Crystal & Symmetry & Case & Method & Remark & Result \\
\hline
Fe$_{2}$Lu & #227 & neutral Lu on the Fe site (LuFe), 24-atom host supercell & DFT (PBEsol) & - & D(E) averaged from about 0.4 eV below to about 0.4 eV above E$_{F}$ 0.946 states/eV per atom; spin polarisation near the Fermi level -6.20 %; cell spin magnetic moment 18.99 Bohr magnetons; maximum local spin moment 1.662 Bohr magnetons \\
LuCu5 & F-43m & - & rev-vdW-DF2 & - & D(E) averaged from about 0.4 eV below to about 0.4 eV above E$_{F}$ 0.476 states/eV per atom \\
Ti2NbN3 & I4/mmm & neutral N vacancy (next to 4 Nb and 2 Ti), 30-atom cell & r2SCAN meta-GGA & - & D(E) averaged from about 0.4 eV below to about 0.4 eV above E$_{F}$ 0.417 states/eV per atom \\
ZrSi2 & Cmcm & neutral B interstitial, 30-atom cell & DFT-LDA & - & D(E) averaged from about 0.4 eV below to about 0.4 eV above E$_{F}$ 0.371 states/eV per atom \\
Al$_{6}$CoCu$_{2}$Ni & #156 & - & DFT-LDA & - & D(E) averaged from about 0.4 eV below to about 0.4 eV above E$_{F}$ 0.236 states/eV per atom \\
GePd$_{4}$Si & #174 & - & DFT (PBE) & - & D(E) averaged from about 0.4 eV below to about 0.4 eV above E$_{F}$ 0.236 states/eV per atom \\
Hf$_{2}$N$_{4}$TiZr & #12 & - & DFT-LDA & - & D(E) averaged from about 0.4 eV below to about 0.4 eV above E$_{F}$ 0.369 states/eV per atom \\
CHf$_{5}$N$_{4}$ & #87 & neutral Hf vacancy (VHf) (next to 2 C and 4 N), 30-atom host supercell & DFT (PBEsol) & - & D(E) averaged from about 0.4 eV below to about 0.4 eV above E$_{F}$ 0.225 states/eV per atom \\
Se$_{6}$SnTaZr & #156 & neutral Sn on the Zr site (SnZr), 36-atom host supercell & r²SCAN+D3(BJ) & doubtful & D(E) averaged from about 0.4 eV below to about 0.4 eV above E$_{F}$ 0.242 states/eV per atom \\
PdPt$_{3}$Si$_{4}$ & #26 & - & DFT-LDA & - & D(E) averaged from about 0.4 eV below to about 0.4 eV above E$_{F}$ 0.252 states/eV per atom \\
EuGe2-type calcium disilicide & - & - & revPBE+D3(BJ) & - & D(E) averaged from about 0.4 eV below to about 0.4 eV above E$_{F}$ 0.181 states/eV per atom \\
SnGe & F-43m & - & PW91 & - & D(E) averaged from about 0.4 eV below to about 0.4 eV above E$_{F}$ 0.081 states/eV per atom \\
Pb2GeSn & R3m & Sb substituting for Ge, 14.3% Sb & rSCAN & - & D(E) averaged from about 0.4 eV below to about 0.4 eV above E$_{F}$ 0.201 states/eV per atom \\
MoS$_{2}$Se$_{2}$Ti & #156 & - & DFT-LDA & - & D(E) averaged from about 0.4 eV below to about 0.4 eV above E$_{F}$ 0.306 states/eV per atom \\
Si$_{4}$TiZr & #38 & neutral Ti vacancy (VTi), 30-atom host supercell & DFT (PBEsol) & - & D(E) averaged from about 0.4 eV below to about 0.4 eV above E$_{F}$ 0.257 states/eV per atom \\
Hf$_{2}$Se$_{5}$TeZr & #156 & Bi at the Te position (BiTe), 1 in every 4 substituted & rev-vdW-DF2 & - & D(E) averaged from about 0.4 eV below to about 0.4 eV above E$_{F}$ 0.200 states/eV per atom \\